crystal & system & functional & remark & result \\
\hline
aqueous cleavage of the Si-C bond of SiF3-CH2Cl (a cluster model of a low-k film, as made or after a plasma) by HF2⁻ & 3 further explicit waters, etchant at 1 mol/L, associative path & LC-ωPBE-D3(BJ)/SMD//B3LYP-D4 & this method missed its lab check & relative Gibbs energy of the pre-reactive complex (25 °C, separated reactants as zero) 29.1 kJ/mol; relative free energy ΔG of the adduct IM1 at 25 °C (separated reactants taken as zero) -8.8 kJ/mol; ΔG_TS2 (Si-F bond forming + H transfer, T = 25 °C, relative to the free reactants) 13.6 kJ/mol; ΔG(IM2) relative to isolated reactants (adduct, T = 25 °C) 0.6 kJ/mol; Gibbs energy of the third transition state relative to the separated reactants (Si-C breaks and 2 H transfers, 25 °C) 84.9 kJ/mol; product-complex free energy at 25 °C, referenced to the free reactants -136.8 kJ/mol \\
amorphous In-Ga-Zn oxide (In:Ga:Zn = 1:3:2) & Zn atom (neighbours O at 1.90, 1.95, 2.00 and 2.03 Å; nearest metal Zn at 2.88 Å; 3.94 Å from the defect) at interstitial H (charge +1; as a hydroxyl; nearest metals Zn at 2.3 Å, Ga at 2.3 Å, Zn at 2.8 Å, Ga at 2.9 Å and Ga at 3.0 Å) & r2SCAN & not checked against measurements; a learned potential made the glass; includes a lasting rearrangement of the glass; without the cell's charged background, about 0.2 eV higher per unit of positive charge; with the core hole its sign may differ & initial-state chemical shift of the Zn 1s binding energy from its mean in the defect-free film 0.37 eV; Zn 1s binding energy shift in the initial-state approximation, relative to the same atom without the defect 0.33 eV \\
Ti-doped t-Hf0.25Zr0.75O2 (P42/nmc, 3.12% Ti on cation sites) & stress-free, one quasi-random Zr24Hf7TiO64 cell & r2SCAN+rVV10 & - & mean Z* of Ti 5.01 e; mean Z* of Zr 5.43 e; mean Z* of Hf 5.37 e; mean Z* of O -2.70 e \\
corundum (Al2O3) & (Zr_Al + Ga_Al) complex, charge 0, spin 1/2, about C1 symmetry & HSE06 & this charge is never the stable one & sum of Al atomic spin populations 0.03 electrons; sum of Ga atomic spin populations 0.00 electrons; sum of O atomic spin populations 0.26 electrons; sum of Zr atomic spin populations 0.70 electrons \\
cassiterite (SnO2) & Ru_Sn center, charge 0, spin 1, about D2h symmetry, nucleus: Sn with 6 O at 2.06 to 2.07 Å, 3.19 Å from the atom with the most spin, mean of 2 alike & PBEsol on HSE06 geometries & the isotropic part lacks core polarization & isotropic ¹¹⁹Sn hyperfine coupling constant A_iso 239 MHz; axial component b of the tin-119 hyperfine tensor (A∥ = A_iso + 2b) 1.47 MHz \\
a-InGaZnO4 cooled at a rate of 270 × 10¹² K/s & Zn atom (bonded to 4 O; 2.74 Å from the defect) at interstitial H (charge +1; as a hydroxyl; nearest metals Zn at 2.3 Å, Zn at 2.6 Å, In at 2.7 Å, Ga at 2.7 Å and Zn at 2.7 Å) & LAK on r2SCAN geometries & such values missed their lab check; a learned potential made the glass & C_Q(⁶⁷Zn) 24.0 MHz \\
Mn on the Co site at the Σ3 (112)[1-10] symmetric tilt GB in CaF₂-type CoSi2 & 0.96 solute atoms per nm² & LDA & - & local magnetic moment on the Mn solute 0.97 Bohr magnetons \\
amorphous gallium-zinc oxide (5:1 Ga:Zn) & Ga atom (bonded to 5 O; 3.83 Å from the defect) at an O vacancy holding two H (charge 0; as two H on metals; the missing O was bonded to 3 Ga; nearest metals Ga at 1.8 Å, Ga at 2.1 Å, Ga at 2.2 Å, Ga at 3.1 Å and Zn at 3.4 Å) & r2SCAN & not checked against measurements; a learned potential made the glass; with the core hole its sign may differ & initial-state chemical shift of the Ga 1s binding energy from its mean in the defect-free film -0.11 eV; Ga 1s binding energy shift in the initial-state approximation, relative to the same atom without the defect 0.02 eV \\
gaseous TeO & name: tellurium monoxide & G0W0@ωB97X-D3(BJ)//ωB97X-D3(BJ) & not checked against measurements & binding energy of occupied level 7, counted from the highest, with levels of like energy grouped 28.0 eV; binding energy of occupied level 8, counted from the highest, with levels of like energy grouped 29.6 eV \\
gaseous ZnCl(NC4H8) & name: chloro(pyrrolidino)zinc & G0W0@ωB97X-D3(BJ)//ωB97X-D3(BJ) & not checked against measurements & binding energy of occupied level 14, counted from the highest, with levels of like energy grouped 19.2 eV; binding energy of occupied level 15, counted from the highest, with levels of like energy grouped 19.4 eV; binding energy of occupied level 16, counted from the highest, with levels of like energy grouped 23.2 eV; binding energy of occupied level 17, counted from the highest, with levels of like energy grouped 23.8 eV; binding energy of occupied level 18, counted from the highest, with levels of like energy grouped 24.4 eV; binding energy of occupied level 19, counted from the highest, with levels of like energy grouped 27.8 eV \\
amorphous Si2N2O with 1.7 × 10¹⁴ NH2/cm², 3.4 × 10¹⁴ OH/cm² and 3.4 × 10¹⁴ NH/cm² & etch step (*N)(*O)2SiF + HF(g) + HF(g) → (*N)(*O)SiF2 + *OH + HF(g) (HF breaking the Si-O back bond, with a second HF as the proton's relay), at the Si that starts bonded to F at 1.59, O at 1.62, O at 1.62 and N at 1.70 Å, whose 1.62 Å bond breaks, 1.18 nm² cell & r2SCAN+rVV10 & one patch of a glass that a learned potential made; one site of one small amorphous model; the surface is metastable, as it has a lower form & change in zero-point energy from the adsorbed reactant to the transition state 0.02 eV; ZPE correction to the transition-state energy relative to the separated reactants 0.15 eV; ZPE correction to the coadsorption energy of both molecules before reaction 0.13 eV \\
amorphous 1:4:1 indium-gallium-zinc oxide & Ga atom (bonded to 4 O; 2.46 Å from the defect) at interstitial H (charge +1; as a hydroxyl; nearest metals Zn at 2.4 Å, Ga at 2.5 Å, Ga at 2.5 Å, In at 2.7 Å and In at 2.8 Å) & r2SCAN & such values missed their lab check; a learned potential made the glass & ⁷¹Ga quadrupole coupling C_Q (eQV_zz/h) 26.4 MHz; EFG asymmetry parameter η 0.73 \\